Crystal  Symmetry  System  Theory  Remark  Result
tetragonal ScCoNiB2  I-4m2  -  HSE06  without LO-TO splitting  highest zone-center phonon frequency 563 cm⁻¹
trigonal silver aluminum selenide  P3m1  +0.75% uniaxial strain along [1-100]  HSE06  -  mean transverse strain -0.203 %
trigonal MgYAu2Cd2  P-3m1  -  PBEsol  -  elastic constant C33 100.6 GPa; elastic constant C44 18.36 GPa; Poisson's ratio (Hill average) 0.382; longitudinal speed of sound in a polycrystal 3.388 km/s; transverse speed of sound in a polycrystal 1.481 km/s; elastic Debye temperature 181.8 K
cubic Ba2YAsO6  Fm-3m  -  PBEsol  -  mean electron effective mass 0.52 electron masses
triclinic PTeS2  P1  -  rVV10  -  mean electron effective mass 0.36 electron masses
trigonal InGa4AlSb6  P3m1  -4.5% uniaxial strain along [11-20]  SOGGA  -  lowest optical phonon at the zone centre (negative if imaginary) 24.14 cm⁻¹
hexagonal PbSTe  P6_3mc  on the lattice of SnSTe  rev-vdW-DF2  without LO-TO splitting  highest zone-center phonon frequency 197 cm⁻¹
orthorhombic ZrMoSi4C6  Pmm2  -  WC  -  density of states within about 0.4 eV of the Fermi level 0.201 states/eV per atom
Heusler TiCo2Al  Fm-3m  +3.6% biaxial strain in the (001) plane  PBEsol  -  lowest optical phonon at the zone centre (negative if imaginary) 195.2 cm⁻¹
CsTlPb2Cl6  R3  -  r2SCAN  -  mean electron effective mass 1.01 electron masses
ZnS  P3m1  -2% biaxial strain in the (11-20) plane  Stillinger-Weber (force field)  -  energy relative to the unstrained cell 5.493 meV/atom; mean in-plane stress, positive in tension -2.426 GPa
Si4As7N  R3  -  HSEsol  -  volume 16.3 Å³ per atom
tetragonal MgAg2SnTe4  P-42m  -  r²SCAN0  -  volume 33.2 Å³ per atom
orthorhombic BaCuSn  Imm2  on the lattice of BaAgSn  PBEsol  doubtful  electron-phonon coupling constant λ 0.287; electrons' mean free path at 300 K 10.15 nm
tetragonal Al8CuIr3  P422  -  PET-OMAD-S (machine-learned potential)  -  shear modulus (Hill average) 46.23 GPa; Young's modulus (Hill average) 115.6 GPa; highest zone-centre vibration of the computed cell 399.5 cm⁻¹; Poisson's ratio (Hill average) 0.251
orthorhombic Ta2VB4  Immm  -  PET-OMAD-S (machine-learned potential)  -  bulk modulus 267 GPa